First-principles data

rhombohedral Pb2HfSnO6 (space group R3, #146) | r2SCAN with spin-orbit coupling | single-axis share of the spin texture at the conduction band minimum in r²SCAN 74 % | r2SCAN spin splitting at the conduction band minimum 11 meV | r2SCAN share of the spin texture along one axis near the VBM 87 % | spin splitting at the top of the valence band with the r2SCAN meta-GGA 4 meV | Rashba parameter at the conduction band minimum (r2SCAN) 0.28 eV Å
In2GaAsTe3 (space group Pmm2) | r2SCAN with spin-orbit coupling | single-axis share of the spin texture at the conduction band minimum in r²SCAN 100 % | r2SCAN spin splitting at the conduction band minimum 130 meV | r2SCAN share of the spin texture along one axis near the VBM 100 % | spin splitting at the top of the valence band with the r2SCAN meta-GGA 106 meV | Rashba parameter at the conduction band minimum (r2SCAN) 2.91 eV Å
Rb3AuSn4 (space group Imm2) | r2SCAN with spin-orbit coupling | single-axis share of the spin texture at the conduction band minimum in r²SCAN 60 % | r2SCAN spin splitting at the conduction band minimum 10 meV | spin splitting at the top of the valence band with the r2SCAN meta-GGA 6 meV | Rashba parameter at the conduction band minimum (r2SCAN) 0.24 eV Å | valley splitting energy at the top of the valence band with the r2SCAN meta-GGA 6 meV
Hf3SnO8 (space group P2) | r2SCAN with spin-orbit coupling | single-axis share of the spin texture at the conduction band minimum in r²SCAN 89 % | r2SCAN spin splitting at the conduction band minimum 7 meV | spin splitting at the top of the valence band with the r2SCAN meta-GGA 1 meV | Rashba parameter at the conduction band minimum (r2SCAN) 0.14 eV Å | r2SCAN Rashba coefficient αR at the valence band maximum 0.04 eV Å